| Crystal | System | Theory | Remark | Result |
|---|---|---|---|---|
| AlN(10-10), with one F on each top Al and one H on each top N | surface N atom (bonded to H and 3 Al; 1.6 Å below the surface's top heavy atom; one of 6 alike) | HSE06 ΔSCF on r2SCAN+rVV10 geometries | its lab check passed, but had no case like this | N 1s binding energy (referenced to the vacuum level, calibrated to one measured line) 404.71 eV; N 1s core-level shift with respect to the substrate line 1.14 eV |
| (0001) surface of β-Si3N4 with NH2 and NH coverages of 6.0 and 6.0 nm⁻² | N atom (in ClH7HfN3Si; bonded to H, Si and Hf) of the adsorbed product of the step Hf-N-H* + SiH2Cl2 → Hf-N-SiH2Cl* + HCl (earlier: HfCl4 binds at N-H and loses Cl as HCl, then NH3 replaces the grafted group's Cl with NH2, releasing HCl (three times)), coverage 0.67 per nm² | r2SCAN ΔSCF on r2SCAN+rVV10 geometries | its lab check passed, but had no case like this; the product may have lower forms | BE(N 1s) relative to E_vac of the surface prior to adsorption (single-line experimental calibration) 399.91 eV; N 1s core-level shift with respect to the substrate line -0.51 eV; N 1s initial-state shift vs. the substrate line -0.75 eV; relaxation contribution to the N 1s chemical shift with respect to the substrate peak 0.24 eV |
| clean (111) surface of iridium | N atom (bonded to 2 C and Hf, and to Ir of the surface; one of 3 alike) of intact adsorbed HfCp(NMe2)3, coverage 0.98 per nm² | RPBE ΔSCF on r2SCAN+rVV10 geometries | its lab check passed, but had no case like this | Fermi-referenced N 1s XPS binding energy calibrated to a single measured peak 398.89 eV |
| α-cristobalite SiO2 (101) with silanol number α_OH = 4.9 nm⁻² (single silanols) | N atom (in C9H17N2Zr; bonded to 2 C and Zr; accepting an H bond from O; one of 2 alike) of the adsorbed product of the step O-H* + ZrCp(NMe2)3 → O-Zr(C5H5)(NMe2)2* + HNMe2, coverage 0.61 per nm² | HSE06 ΔSCF on r2SCAN+rVV10 geometries | its lab check passed, but had no case like this; the product may have lower forms | BE(N 1s) relative to E_vac of the surface prior to adsorption (single-line experimental calibration) 403.51 eV |
| silicon (100) surface in the 2×1 reconstruction with one chlorine atom bonded to each dimer atom | N atom (in C2H6N; bonded to 2 C, and to Si of the surface; N-C 1.46 Å, N-surface Si 1.71 Å) of reacted Sn(NMe2)4 (split into C4H12Cl2N2Sn (with Cl2 from the slab, with no bond to the surface) and 2 × C2H6N (on Si)), coverage 0.85 per nm² | PBEsol ΔSCF on r2SCAN+rVV10 geometries | its lab check passed, but had no case like this; other products may be lower | BE(N 1s) relative to E_vac of the surface prior to adsorption (single-line experimental calibration) 403.42 eV |
| clean (0001) surface of ruthenium | N atom (bonded to N, and to Ru of the surface) of intact adsorbed N2, coverage 0.99 per nm² | RPBE ΔSCF on r2SCAN+rVV10 geometries | - | Fermi-referenced N 1s XPS binding energy calibrated to a single measured peak 400.12 eV |
| clean NiAl(110) slab | N atom (bonded to 2 Ni and 3 Al of the surface) of adsorbed atomic N, coverage 1.08 per nm² | PBEsol ΔSCF on r2SCAN+rVV10 geometries | its lab check passed, but had no case like this; a bond of the surface opens | Fermi-referenced N 1s XPS binding energy calibrated to a single measured peak 396.97 eV |
| clean (110) surface of molybdenum | N atom (bonded to 3 C, and to Mo of the surface; one of 2 alike) of intact adsorbed 1,3-dimethylimidazol-2-ylidene, coverage 0.89 per nm² | PBEsol ΔSCF on r2SCAN+rVV10 geometries | its lab check passed, but had no case like this | Fermi-referenced N 1s XPS binding energy calibrated to a single measured peak 400.27 eV |
| clean RuAl(110) slab | N atom (bonded to 2 H and C, and to Ru of the surface) of intact adsorbed aniline, coverage 1.00 per nm² | PBEsol ΔSCF on r2SCAN+rVV10 geometries | its lab check passed, but had no case like this | Fermi-referenced N 1s XPS binding energy calibrated to a single measured peak 400.45 eV |
| clean (-111)-oriented monoclinic ZrO2 surface | N atom (in H6NSi2; bonded to 2 Si, and to Zr of the surface) of reacted trisilylamine (split into SiH3 (on O) and H6NSi2 (on Zr)), coverage 0.75 per nm² | HSE06 ΔSCF on r2SCAN+rVV10 geometries | its lab check passed, but had no case like this; other products may be lower | BE(N 1s) relative to E_vac of the surface prior to adsorption (single-line experimental calibration) 401.74 eV |
| clean TiN(100) slab | surface N atom (bonded to 5 Ti, and to Si of the adsorbate; 0.1 Å above the adsorbate-free surface's top heavy atom) beside intact adsorbed SiH2Cl2, coverage 0.86 per nm² | r2SCAN ΔSCF on r2SCAN+rVV10 geometries | its lab check passed, but had no case like this; at best metastable, as a reacted form is lower | Fermi-referenced N 1s XPS binding energy calibrated to a single measured peak 397.59 eV; N 1s core-level shift with respect to the substrate line 0.38 eV; N 1s initial-state shift vs. the substrate line 0.05 eV; relaxation contribution to the N 1s chemical shift with respect to the substrate peak 0.33 eV |
| Al2O3 (amorphous, 7.2 surface OH per nm²) | N atom (bonded to 2 C and Si; one of 2 alike) of intact adsorbed SiH(NMe2)3, coverage 0.90 per nm² | PBEsol ΔSCF on r2SCAN+rVV10 geometries | its lab check passed, but had no case like this; one small patch, and a learned potential made the glass; the surface is metastable, as it has a lower form | BE(N 1s) relative to E_vac of the surface prior to adsorption (single-line experimental calibration) 404.50 eV |
| TiN(001)/a-ZrO2/TiN(001) stack | N atom (bonded to 6 Ti at 2.11 to 2.13 Å; 4.2 Å into the electrode from the electrode's outer plane) in a stack | PBEsol ΔSCF on r2SCAN geometries | atoms' shifts narrowly missed their lab check; one small model of the interface; the stack has a lower, rebuilt form | XPS binding energy of N 1s with respect to the Fermi level, calibrated to a single experimental line 397.41 eV; XPS binding-energy shift of N 1s referenced to the average line in the electrode's interior 0.02 eV; initial-state N 1s CLS (vs. electrode interior average) 0.02 eV; core-hole screening contribution to the N 1s binding energy shift from the average line position inside the electrode 0.00 eV |
| HfO2 (amorphous, 6.7 surface OH per nm²) | N atom (bonded to 2 C and Hf; accepting an H bond from O) of intact adsorbed Hf(NMe2)4, coverage 0.84 per nm² | HSE06 ΔSCF on r2SCAN+rVV10 geometries | its lab check passed, but had no case like this; one small patch, and a learned potential made the glass; at best metastable, as a reacted form is lower; a bond of the surface opens | BE(N 1s) relative to E_vac of the surface prior to adsorption (single-line experimental calibration) 402.76 eV |
| InGaZnO4 (amorphous, 6.9 surface OH per nm²) | N atom (bonded to 2 C and Ti; accepting an H bond from O; one of 3 alike) of intact adsorbed Ti(NMe2)4, coverage 0.86 per nm² | r2SCAN ΔSCF on r2SCAN+rVV10 geometries | its lab check passed, but had no case like this; one small patch, and a learned potential made the glass; the surface is metastable, as it has a lower form | BE(N 1s) relative to E_vac of the surface prior to adsorption (single-line experimental calibration) 402.48 eV |
| TaN(001)/a-HfO2/TaN(001) stack | mean line of the regular N atoms inside the electrode in a stack | LAK ΔSCF on r2SCAN geometries | one small model of the interface | XPS binding energy of N 1s with respect to the Fermi level, calibrated to a single experimental line 397.83 eV |
| amorphous HfO2 sandwiched between TiN(001) electrodes with 5.2 additional O atoms/nm² | N atom (bonded to 6 Ti at 2.08 to 2.33 Å; 3.0 Å from the defect's centre; 2.1 Å into the electrode from the electrode's outer plane) at O on N's site (4.3 Å into the electrode from the electrode's outer plane) in a stack | LAK ΔSCF on r2SCAN geometries | atoms' shifts narrowly missed their lab check; one small model of the interface; the stack has a lower, rebuilt form | XPS binding energy of N 1s with respect to the Fermi level, calibrated to a single experimental line 396.94 eV; E_B(N 1s) − mean E_B(N 1s, defect-free electrode interior) -0.30 eV |
| pristine (010) facet of Pnma NiSi (smallest lattice constant b) | N atom (bonded to 2 H and N, and to Si of the surface) of intact adsorbed N2H4, coverage 0.89 per nm² | PBEsol ΔSCF on r2SCAN+rVV10 geometries | its lab check passed, but had no case like this; the thin slab distorts; the surface is metastable, as it has a lower form; at best metastable, as a reacted form is lower | Fermi-referenced N 1s XPS binding energy calibrated to a single measured peak 401.46 eV |
| clean (111) surface of rhodium | N atom (bonded to 2 C and Sn, and to Rh of the surface; one of 2 alike) of intact adsorbed Sn(NMe2)4, coverage 1.01 per nm² | r2SCAN ΔSCF on r2SCAN+rVV10 geometries | its lab check passed, but had no case like this; partly dissociated, with a bond stretched by over 18%; at best metastable, as a reacted form is lower | Fermi-referenced N 1s XPS binding energy calibrated to a single measured peak 397.56 eV |
| bare cubic TaN(100), distorted | - | RPBE ΔSCF on r2SCAN+rVV10 geometries | its lab check passed, but had no case like this; the thin slab distorts; the surface is metastable, as it has a lower form | N 1s core-electron binding energy (CEBE) in the bulk interior, with respect to E_F and calibrated to a single experimental line 398.45 eV |
| amorphous SiO2 sandwiched between TaN(001) electrodes with 4.0 additional O atoms/nm² | N atom (bonded to 6 Ta at 2.20 to 2.25 Å; 4.4 Å into the electrode from the electrode's outer plane) in a stack | PBEsol ΔSCF on r2SCAN geometries | atoms' shifts narrowly missed their lab check; one small model of the interface | XPS binding energy of N 1s with respect to the Fermi level, calibrated to a single experimental line 398.33 eV; XPS binding-energy shift of N 1s referenced to the average line in the electrode's interior 0.01 eV; initial-state N 1s CLS (vs. electrode interior average) 0.01 eV; core-hole screening contribution to the N 1s binding energy shift from the average line position inside the electrode 0.00 eV |
| gaseous tetrakis(dimethylamido)hafnium (Hf(NMe2)4) | N atom (bonded to 2 C and Hf; one of 4 alike), isolated molecule | RPBE ΔSCF on r2SCAN+rVV10 geometries | its lab check passed, but lacked some of these elements | N 1s binding energy (referenced to the vacuum level, calibrated to one measured line) 402.90 eV; ΔE_B(N 1s) relative to N bound to 3 H in NH3(g) -2.62 eV |